At the BEEF-vdW level, Co₃CuAl₂ in P4mm, no. 99 shows a DOS near EF (about ±0.4 eV) of 0.850 states/eV per atom, a spin polarisation in the vicinity of the Fermi level of -36.22 % and a maximum local spin moment of 1.436 Bohr magnetons.
According to DFT (r2SCAN), Mg₃Cd₃Zn₄Sn₂ in I4/mmm, no. 139 has a DOS near EF (about ±0.4 eV) of 0.320 states/eV per atom and a maximum zone-centre phonon frequency ω_max of the modelled cell of 220.3 1/cm.
According to hybrid DFT (HSE06), CuAl₄Si in I4₁/amd, no. 141 has a DOS near EF (about ±0.4 eV) of 0.261 states/eV per atom.
According to GAM, CrCuSe₄ in P2/m, no. 10 has a DOS near EF (about ±0.4 eV) of 0.337 states/eV per atom and a maximum local spin moment of 3.407 Bohr magnetons.